non-crystalline InGaZnO4, Ga atom (neighbours O at 1.82, 1.85, 1.86 and 1.92 Å; nearest metal Zn at 2.86 Å; 4.12 Å from the defect) at an O vacancy (charge +1; the missing O was bonded to 2 In and 1 Ga; nearest metals In at 1.7 Å, Ga at 1.9 Å, In at 2.3 Å, Ga at 3.7 Å and Ga at 3.7 Å) by DFT (r2SCAN) (remark: a learned potential made the glass; this form is never the stable one in HSE06) => Ns↑ − Ns↓ in the atom's PAW sphere 0.003 electrons, np↑ − np↓ within the atomic PAW sphere 0.004 electrons, spin-up minus spin-down d occupation in the atom's PAW sphere 0.001 electrons
amorphous oxide of Ga and Zn in the atomic ratio 2:1, O atom (neighbours Ga at 1.88 Å (which has 4 O), Ga at 1.93 Å (3 O), Zn at 2.10 Å (5 O), Zn at 2.19 Å (4 O); 2.89 Å from the defect) at an O vacancy holding one H (charge 0; as H on metal; the missing O was bonded to 2 Ga and 1 Zn; nearest metals Ga at 1.7 Å, Ga at 2.1 Å, Zn at 2.2 Å, Ga at 3.1 Å and Ga at 3.3 Å) by LAK on r2SCAN geometries (remark: a learned potential made the glass; it may ionize in a larger cell; this form is never the stable one in HSE06) => Ns↑ − Ns↓ in the atom's PAW sphere 0.009 electrons, np↑ − np↓ within the atomic PAW sphere 0.058 electrons
amorphous oxide of Ga and Zn in the atomic ratio 5:1, Ga atom (neighbours O at 1.83, 1.87, 1.90 and 1.91 Å; nearest metal Ga at 2.91 Å; 1.85 Å from the defect) at an O vacancy (charge +1; the missing O was bonded to 3 Ga; nearest metals Ga at 1.7 Å, Ga at 1.9 Å, Ga at 2.1 Å, Ga at 2.8 Å and Zn at 3.1 Å) by LAK on r2SCAN geometries (remark: a learned potential made the glass; this form is never the stable one in HSE06) => Ns↑ − Ns↓ in the atom's PAW sphere 0.010 electrons, np↑ − np↓ within the atomic PAW sphere 0.017 electrons, spin-up minus spin-down d occupation in the atom's PAW sphere 0.013 electrons
amorphous Ga2O3, Ga atom (neighbours O at 1.84, 1.86, 1.86, 1.94 and 2.10 Å; nearest metal Ga at 2.87 Å; 4.7 Å from the defect) at an O vacancy holding one H (charge 0; as H on metal; the missing O was bonded to 3 Ga; nearest metals Ga at 1.4 Å, Ga at 1.8 Å, Ga at 2.6 Å, Ga at 3.4 Å and Ga at 3.5 Å) by DFT (r2SCAN) (remark: a learned potential made the glass; this form is never the stable one in HSE06) => Ns↑ − Ns↓ in the atom's PAW sphere 0.003 electrons, np↑ − np↓ within the atomic PAW sphere 0.004 electrons, spin-up minus spin-down d occupation in the atom's PAW sphere 0.001 electrons
amorphous Ga-Zn oxide (Ga:Zn = 1:1), O atom (neighbours Ga at 1.87 Å (which has 4 O), Ga at 1.89 Å (3 O), Zn at 2.01 Å (5 O); 3.03 Å from the defect) at an O vacancy holding one H (charge 0; as H on metal; the missing O was bonded to 1 Ga and 3 Zn; nearest metals Zn at 1.7 Å, Zn at 2.0 Å, Ga at 2.2 Å, Zn at 2.7 Å and Ga at 3.3 Å) by DFT (r2SCAN) (remark: a learned potential made the glass; this form is never the stable one in HSE06) => Ns↑ − Ns↓ in the atom's PAW sphere 0.011 electrons, np↑ − np↓ within the atomic PAW sphere 0.115 electrons
amorphous InGaZnO_x (In/Ga/Zn molar ratio 1/1/2), In atom (neighbours O at 2.07, 2.12, 2.12, 2.18 and 2.18 Å; nearest metal Zn at 2.91 Å; 4.66 Å from the defect) at an O vacancy holding one H (charge 0; as H on metal; the missing O was bonded to 1 Ga and 3 Zn; nearest metals Zn at 1.8 Å, Ga at 1.8 Å, Zn at 2.9 Å, Zn at 3.4 Å and Zn at 3.4 Å) by HSE06 on r2SCAN geometries (remark: a learned potential made the glass; this form is never the stable one in HSE06) => Ns↑ − Ns↓ in the atom's PAW sphere 0.002 electrons, np↑ − np↓ within the atomic PAW sphere 0.001 electrons, spin-up minus spin-down d occupation in the atom's PAW sphere 0.001 electrons
amorphous In-Ga oxide (In:Ga = 1:5), O atom (neighbours Ga at 1.88 Å (which has 4 O), Ga at 1.92 Å (4 O), Ga at 1.96 Å (4 O); 1.71 Å from the defect) at an O vacancy (charge +1; the missing O was bonded to 3 Ga; nearest metals Ga at 1.8 Å, Ga at 1.8 Å, Ga at 2.1 Å, Ga at 3.6 Å and Ga at 3.7 Å) by DFT (r2SCAN) (remark: a learned potential made the glass; this form is never the stable one in HSE06) => Ns↑ − Ns↓ in the atom's PAW sphere 0.010 electrons, np↑ − np↓ within the atomic PAW sphere 0.040 electrons
amorphous InGaZnO_x (In/Ga/Zn molar ratio 2/1/3), In atom (neighbours O at 2.09, 2.13, 2.20, 2.23, 2.25 and 2.38 Å; nearest metal Zn at 2.89 Å; 3.42 Å from the defect) at an O vacancy (charge +1; the missing O was bonded to 2 In and 2 Zn; nearest metals Zn at 2.0 Å, In at 2.1 Å, In at 2.4 Å, Zn at 2.8 Å and In at 3.4 Å) by HSE06 on r2SCAN geometries (remark: a learned potential made the glass; it may ionize in a larger cell; this form is never the stable one in HSE06) => Ns↑ − Ns↓ in the atom's PAW sphere 0.004 electrons, np↑ − np↓ within the atomic PAW sphere 0.001 electrons, spin-up minus spin-down d occupation in the atom's PAW sphere 0.000 electrons
amorphous In-Ga-Zn oxide (In:Ga:Zn = 1:3:6), Zn atom (neighbours O at 1.87, 2.00, 2.12, 2.18 and 2.33 Å; nearest metal Zn at 2.88 Å; 2.84 Å from the defect) at interstitial H (charge 0; as H on metal; nearest metals Zn at 1.7 Å, Zn at 1.7 Å, Ga at 2.8 Å, Zn at 2.8 Å and Zn at 3.1 Å) by LAK on r2SCAN geometries (remark: a learned potential made the glass; the structure isn't a minimum in HSE06; this form is never the stable one in HSE06) => Ns↑ − Ns↓ in the atom's PAW sphere -0.002 electrons, np↑ − np↓ within the atomic PAW sphere -0.002 electrons, spin-up minus spin-down d occupation in the atom's PAW sphere 0.003 electrons
amorphous In-Ga-Zn oxide (In:Ga:Zn = 3:1:1), O atom (neighbours In at 2.07 Å (which has 4 O), In at 2.22 Å (5 O), In at 2.25 Å (6 O), In at 2.35 Å (6 O); 2.72 Å from the defect) at an O vacancy (charge +1; the missing O was bonded to 3 In; nearest metals In at 2.1 Å, In at 2.1 Å, In at 2.1 Å, Ga at 3.5 Å and In at 3.8 Å) by HSE06 on r2SCAN geometries (remark: a learned potential made the glass; this form is never the stable one in HSE06) => Ns↑ − Ns↓ in the atom's PAW sphere 0.008 electrons, np↑ − np↓ within the atomic PAW sphere 0.076 electrons
amorphous oxide of In and Ga in the atomic ratio 3:1, O atom (neighbours Ga at 2.06 Å (which has 4 O), In at 2.09 Å (4 O), In at 2.20 Å (6 O), In at 2.63 Å (6 O); 2.82 Å from the defect) at an O vacancy (charge +1; the missing O was bonded to 3 In and 1 Ga; nearest metals Ga at 1.7 Å, In at 1.9 Å, In at 2.4 Å, In at 3.2 Å and Ga at 3.4 Å) by DFT (r2SCAN) (remark: a learned potential made the glass; it may ionize in a larger cell; this form is never the stable one in HSE06) => Ns↑ − Ns↓ in the atom's PAW sphere 0.014 electrons, np↑ − np↓ within the atomic PAW sphere 0.064 electrons
amorphous oxide of In and Ga in the atomic ratio 1:2, H atom (neighbours Ga at 1.94 Å (which has 4 O), Ga at 2.15 Å (4 O); nearest O at 2.29 and 2.37 Å; H at 0.910 Å) at an O vacancy holding two H (charge +1; as H2; the missing O was bonded to 4 Ga; nearest metals Ga at 1.9 Å, Ga at 2.2 Å, Ga at 2.3 Å, Ga at 2.3 Å and Ga at 3.3 Å) by DFT (r2SCAN) (remark: a learned potential made the glass; this form is never the stable one in HSE06) => Ns↑ − Ns↓ in the atom's PAW sphere 0.078 electrons
amorphous InGaZnO_x (In/Ga/Zn molar ratio 1/3/2), Ga atom (neighbours O at 1.80, 1.83, 1.87 and 1.91 Å; nearest metal Zn at 3.05 Å; 4.17 Å from the defect) at an O vacancy (charge +1; the missing O was bonded to 1 In, 1 Ga and 1 Zn; nearest metals Ga at 1.7 Å, Zn at 2.0 Å, In at 2.5 Å, Ga at 3.1 Å and In at 3.5 Å) by LAK on r2SCAN geometries (remark: a learned potential made the glass; this form is never the stable one in HSE06) => Ns↑ − Ns↓ in the atom's PAW sphere 0.003 electrons, np↑ − np↓ within the atomic PAW sphere 0.005 electrons, spin-up minus spin-down d occupation in the atom's PAW sphere 0.002 electrons
amorphous oxide of In and Zn in the atomic ratio 1:2, O atom (neighbours Zn at 2.00 Å (which has 4 O), Zn at 2.04 Å (5 O), In at 2.10 Å (4 O), In at 2.24 Å (6 O); H at 2.29 Å; 2.29 Å from the defect) at an O vacancy holding two H (charge +1; as two H on metals; the missing O was bonded to 2 In and 2 Zn; nearest metals Zn at 1.9 Å, In at 2.1 Å, In at 2.3 Å, Zn at 3.0 Å and Zn at 3.4 Å) by HSE06 on r2SCAN geometries (remark: a learned potential made the glass; this form is never the stable one in HSE06) => Ns↑ − Ns↓ in the atom's PAW sphere 0.005 electrons, np↑ − np↓ within the atomic PAW sphere 0.105 electrons
amorphous In-Ga-Zn oxide (In:Ga:Zn = 1:2:1), Ga atom (neighbours O at 1.85, 1.86 and 1.92 Å; nearest metal Zn at 2.85 Å; 1.82 Å from the defect) with the most spin in its sphere at an O vacancy (charge +1; the missing O was bonded to 2 Ga and 1 Zn; nearest metals Zn at 1.8 Å, Ga at 1.8 Å, Ga at 2.9 Å, Ga at 3.2 Å and Ga at 3.2 Å) by HSE06 on r2SCAN geometries (remark: a learned potential made the glass; this form is never the stable one in HSE06) => Ns↑ − Ns↓ in the atom's PAW sphere 0.119 electrons, np↑ − np↓ within the atomic PAW sphere 0.126 electrons, spin-up minus spin-down d occupation in the atom's PAW sphere 0.008 electrons
amorphous InGaZnO_x (In/Ga/Zn molar ratio 5/1/6), O atom (neighbours In at 2.09 Å (which has 5 O), In at 2.15 Å (6 O), In at 2.36 Å (5 O), In at 2.41 Å (5 O); 3.05 Å from the defect) at an O vacancy (charge +1; the missing O was bonded to 2 In and 2 Zn; nearest metals In at 2.0 Å, Zn at 2.0 Å, In at 2.5 Å, Zn at 2.7 Å and Zn at 3.1 Å) by LAK on r2SCAN geometries (remark: a learned potential made the glass; it may ionize in a larger cell; this form is never the stable one in HSE06) => Ns↑ − Ns↓ in the atom's PAW sphere 0.010 electrons, np↑ − np↓ within the atomic PAW sphere 0.036 electrons
amorphous InGaZnO_x (In/Ga/Zn molar ratio 2/3/1), O atom (neighbours Ga at 1.83 Å (which has 3 O), In at 2.22 Å (5 O), In at 2.26 Å (6 O); 3.17 Å from the defect) at an O vacancy (charge +1; the missing O was bonded to 2 Ga and 1 Zn; nearest metals Ga at 1.8 Å, Ga at 1.8 Å, Zn at 2.7 Å, Ga at 3.5 Å and Zn at 3.5 Å) by DFT (r2SCAN) (remark: a learned potential made the glass; this form is never the stable one in HSE06) => Ns↑ − Ns↓ in the atom's PAW sphere 0.004 electrons, np↑ − np↓ within the atomic PAW sphere 0.128 electrons
amorphous In-Ga oxide (In:Ga = 2:1), O atom (neighbours In at 2.11 Å (which has 5 O), In at 2.17 Å (4 O), In at 2.18 Å (6 O), In at 2.29 Å (6 O); 3.33 Å from the defect) at an O vacancy (charge +1; the missing O was bonded to 2 In and 1 Ga; nearest metals In at 1.8 Å, In at 2.1 Å, Ga at 2.6 Å, Ga at 3.2 Å and Ga at 3.4 Å) by DFT (r2SCAN) (remark: a learned potential made the glass; this form is never the stable one in HSE06) => Ns↑ − Ns↓ in the atom's PAW sphere 0.004 electrons, np↑ − np↓ within the atomic PAW sphere 0.040 electrons
amorphous oxide of Ga and Zn in the atomic ratio 1:5, Zn atom (neighbours O at 1.94, 1.94 and 2.02 Å; nearest metal Zn at 2.72 Å; 1.81 Å from the defect) with the most spin in its sphere at an O vacancy (charge +1; the missing O was bonded to 4 Zn; nearest metals Zn at 1.8 Å, Zn at 2.0 Å, Zn at 2.2 Å, Zn at 2.7 Å and Zn at 3.6 Å) by DFT (r2SCAN) (remark: a learned potential made the glass; this form is never the stable one in HSE06) => Ns↑ − Ns↓ in the atom's PAW sphere 0.047 electrons, np↑ − np↓ within the atomic PAW sphere 0.054 electrons, spin-up minus spin-down d occupation in the atom's PAW sphere 0.005 electrons
amorphous InGaZnO_x (In/Ga/Zn molar ratio 1/4/1), In atom (neighbours O at 2.10, 2.13, 2.13, 2.16 and 2.27 Å; nearest metal Ga at 3.26 Å; 5.17 Å from the defect) at an O vacancy (charge +1; the missing O was bonded to 1 Ga and 2 Zn; nearest metals Zn at 1.6 Å, Ga at 2.0 Å, Zn at 2.2 Å, Ga at 3.2 Å and In at 3.6 Å) by DFT (r2SCAN) (remark: a learned potential made the glass; this form is never the stable one in HSE06) => Ns↑ − Ns↓ in the atom's PAW sphere 0.002 electrons, np↑ − np↓ within the atomic PAW sphere 0.002 electrons, spin-up minus spin-down d occupation in the atom's PAW sphere 0.001 electrons
amorphous In-Zn oxide (In:Zn = 1:3), In atom (neighbours O at 2.19, 2.19, 2.20, 2.21, 2.29 and 2.30 Å; nearest metal Zn at 2.85 Å; 3.41 Å from the defect) at interstitial H (charge 0; as H on metal; nearest metals Zn at 1.9 Å, Zn at 2.2 Å, Zn at 2.7 Å, Zn at 2.7 Å and Zn at 2.9 Å) by LAK on r2SCAN geometries (remark: a learned potential made the glass; this form is never the stable one in HSE06) => Ns↑ − Ns↓ in the atom's PAW sphere -0.002 electrons, np↑ − np↓ within the atomic PAW sphere -0.001 electrons, spin-up minus spin-down d occupation in the atom's PAW sphere 0.000 electrons
amorphous In-Ga-Zn oxide (In:Ga:Zn = 3:1:2), In atom (neighbours O at 2.06, 2.16, 2.19, 2.27, 2.36 and 2.60 Å; nearest metal In at 3.40 Å; 4.03 Å from the defect) at an O vacancy (charge +1; the missing O was bonded to 1 In, 1 Ga and 2 Zn; nearest metals In at 1.8 Å, Zn at 2.2 Å, Zn at 2.6 Å, Ga at 3.0 Å and Ga at 3.6 Å) by LAK on r2SCAN geometries (remark: a learned potential made the glass; this form is never the stable one in HSE06) => Ns↑ − Ns↓ in the atom's PAW sphere 0.001 electrons, np↑ − np↓ within the atomic PAW sphere -0.001 electrons, spin-up minus spin-down d occupation in the atom's PAW sphere 0.000 electrons